* reaction Ru(dmpd)2* + O* → Ru(dmpd)* + CH3C(CH2)CHC(CH3)CH2O* on Ru(0001) precovered with 5.0 O per nm², 1.59 nm² cell, dmpd: 2,4-dimethylpentadienyl: harmonic transition-state theory on optB88-vdW//rev-vdW-DF2 (remark: the same calculation in rev-vdW-DF2 missed its lab check on clean surfaces' barriers; the barrier may be far too high, as the path may not begin at the reactant's lowest pose; the path may rise further; only an estimate, as no saddle converged; may be too fast, as any rise to the separated fragments isn't counted) log10 k_fwd (s⁻¹ per site, unit coverages) at 200 °C 3.7, log10 k_fwd (s⁻¹ per site, unit coverages) at 300 °C 5.7, log10 k_fwd (s⁻¹ per site, unit coverages) at 400 °C 7.0